DFT results

| Formula | System | Functional | Remark | Result |
|---|---|---|---|---|
| indium gallium oxide (amorphous, 1 In per 2 Ga) | 16 O atoms (those within 4 Å of the defect) at an O vacancy holding one H (charge -1; as H on metal; the missing O was bonded to 1 In and 2 Ga; nearest metals Ga at 1.6 Å, In at 1.7 Å, Ga at 2.1 Å, Ga at 3.2 Å and Ga at 3.8 Å) | r²SCAN | not checked against measurements; a learned potential made the glass; metals trap two of the electrons, and in HSE06 such forms are almost never as stable as charge +1; without the cell's charged background, about 0.2 eV higher per unit of positive charge | site-averaged initial-state O 1s CLBE shift relative to the same sites without the defect -0.16 eV |
| amorphous 5:1:6 indium-gallium-zinc oxide | 11 non-hydroxyl O atoms (those within 4 Å of the defect) at interstitial H (charge -1; as a hydroxyl; nearest metals In at 2.6 Å, In at 2.6 Å, In at 2.6 Å, Ga at 2.7 Å and Zn at 2.9 Å) | r²SCAN | not checked against measurements; a learned potential made the glass; it may ionize in a larger cell; metals trap two of the electrons, and in HSE06 such forms are almost never as stable as charge +1; includes a lasting rearrangement of the glass; without the cell's charged background, about 0.2 eV higher per unit of positive charge | site-averaged initial-state O 1s CLBE shift relative to the same sites without the defect 0.03 eV |
| amorphous 2:3:1 indium-gallium-zinc oxide | 13 O atoms (those within 4 Å of the defect) at an O vacancy (charge +2; the missing O was bonded to 1 In and 2 Ga; nearest metals Ga at 2.3 Å, Ga at 2.4 Å, In at 2.6 Å, Zn at 2.8 Å and Ga at 3.1 Å) | r²SCAN | not checked against measurements; a learned potential made the glass; includes a lasting rearrangement of the glass; without the cell's charged background, about 0.2 eV higher per unit of positive charge | site-averaged initial-state O 1s CLBE shift relative to the same sites without the defect 0.12 eV |
| gallium zinc oxide (amorphous, 2 Ga per 1 Zn) | 12 O atoms (those within 4 Å of the defect) at interstitial H (charge -1; as H on metal; nearest metals Ga at 1.6 Å, Zn at 2.1 Å, Zn at 2.8 Å, Ga at 2.9 Å and Zn at 3.5 Å) | r²SCAN | not checked against measurements; a learned potential made the glass; usually not the lowest form at this charge; includes a lasting rearrangement of the glass; without the cell's charged background, about 0.2 eV higher per unit of positive charge | site-averaged initial-state O 1s CLBE shift relative to the same sites without the defect -0.15 eV |
| indium zinc oxide (amorphous, 2 In per 1 Zn) | 96 O atoms, no defects, quench #6 | r²SCAN | not checked against measurements; a learned potential made the glass | mean initial-state O 1s core-level shift (CLS) of the 10 sites with 2 In and 1 Zn nearest neighbours, relative to the mean binding energy of all O sites -0.28 eV; mean initial-state O 1s core-level shift (CLS) of the 14 sites with 2 In and 2 Zn nearest neighbours, relative to the mean binding energy of all O sites 0.01 eV; mean O 1s core-level binding-energy shift in the initial-state approximation for the 9 sites bonded to 3 In, with respect to the mean of all O sites -0.24 eV; mean initial-state O 1s core-level shift (CLS) of the 35 sites with 3 In and 1 Zn nearest neighbours, relative to the mean binding energy of all O sites 0.10 eV; mean O 1s core-level binding-energy shift in the initial-state approximation for the 19 sites bonded to 4 In, with respect to the mean of all O sites 0.12 eV; mean initial-state O 1s core-level shift (CLS) of the 6 sites with 1 In and 3 Zn nearest neighbours, relative to the mean binding energy of all O sites -0.11 eV |
| amorphous In-Ga-Zn oxide (In:Ga:Zn = 1:4:1) | 102 O atoms, defect-free, quenched sample 7 | r²SCAN | not checked against measurements; a learned potential made the glass | mean O 1s core-level binding-energy shift in the initial-state approximation for the 3 sites bonded to 2 Ga, with respect to the mean of all O sites -0.46 eV; mean initial-state O 1s core-level shift (CLS) of the 14 sites with 2 Ga and 1 Zn nearest neighbours, relative to the mean binding energy of all O sites -0.11 eV; mean initial-state O 1s core-level shift (CLS) of the 3 sites with 2 Ga and 2 Zn nearest neighbours, relative to the mean binding energy of all O sites 0.08 eV; mean O 1s core-level binding-energy shift in the initial-state approximation for the 22 sites bonded to 3 Ga, with respect to the mean of all O sites 0.16 eV; mean initial-state O 1s core-level shift (CLS) of the 5 sites with 3 Ga and 1 Zn nearest neighbours, relative to the mean binding energy of all O sites 0.06 eV; mean O 1s core-level binding-energy shift in the initial-state approximation for the 3 sites bonded to 4 Ga, with respect to the mean of all O sites 0.44 eV |
| Ga2O3 in the amorphous phase | 16 O atoms (those within 4 Å of the defect) at an O vacancy with one H 2.3 Å away (charge -1; as H on metal; the missing O was bonded to 3 Ga; the metals nearest to the vacant site are Ga at 1.0 Å, Ga at 1.7 Å, Ga at 3.0 Å, Ga at 3.5 Å and Ga at 3.6 Å) | r²SCAN | not checked against measurements; a learned potential made the glass; metals trap two of the electrons; includes a lasting rearrangement of the glass; without the cell's charged background, about 0.2 eV higher per unit of positive charge | site-averaged initial-state O 1s CLBE shift relative to the same sites without the defect -0.22 eV |
| In2O3 in the amorphous phase | 11 O atoms (those within 4 Å of the defect) at an O vacancy (charge +2; the missing O was bonded to 3 In; nearest metals In at 2.3 Å, In at 2.4 Å, In at 3.3 Å, In at 3.4 Å and In at 4.0 Å) | r²SCAN | not checked against measurements; a learned potential made the glass; includes a lasting rearrangement of the glass; without the cell's charged background, about 0.2 eV higher per unit of positive charge | site-averaged initial-state O 1s CLBE shift relative to the same sites without the defect 0.03 eV |
| amorphous 3:2:1 indium-gallium-zinc oxide | 13 O atoms (those within 4 Å of the defect) at interstitial H (charge -1; as H on metal; nearest metals Ga at 1.5 Å, In at 2.3 Å, Ga at 3.4 Å, Ga at 3.7 Å and Zn at 3.8 Å) | r²SCAN | not checked against measurements; a learned potential made the glass; usually not the lowest form at this charge; includes a lasting rearrangement of the glass; without the cell's charged background, about 0.2 eV higher per unit of positive charge | site-averaged initial-state O 1s CLBE shift relative to the same sites without the defect -0.11 eV |
| gallium zinc oxide (amorphous, 5 Ga per 1 Zn) | 12 O atoms (those within 4 Å of the defect) at an O vacancy (charge 0; the missing O was bonded to 3 Ga; nearest metals Ga at 1.5 Å, Ga at 1.6 Å, Ga at 2.2 Å, Ga at 3.1 Å and Zn at 3.5 Å) | r²SCAN | not checked against measurements; a learned potential made the glass | site-averaged initial-state O 1s CLBE shift relative to the same sites without the defect -0.07 eV |
| amorphous Ga-Zn oxide (Ga:Zn = 1:2) | 84 O atoms, defect-free, quenched sample 4 | r²SCAN | not checked against measurements; a learned potential made the glass | mean O 1s core-level binding-energy shift in the initial-state approximation for the 15 sites bonded to 4 Zn, with respect to the mean of all O sites 0.05 eV |
| indium zinc oxide (amorphous, 1 In per 1 Zn) | 11 O atoms (those within 4 Å of the defect) at interstitial H (charge -1; as H on metal; nearest metals Zn at 1.7 Å, Zn at 1.7 Å, Zn at 2.1 Å, In at 3.4 Å and Zn at 3.5 Å) | r²SCAN | not checked against measurements; a learned potential made the glass; usually not the lowest form at this charge; includes a lasting rearrangement of the glass; without the cell's charged background, about 0.2 eV higher per unit of positive charge | site-averaged initial-state O 1s CLBE shift relative to the same sites without the defect -0.07 eV |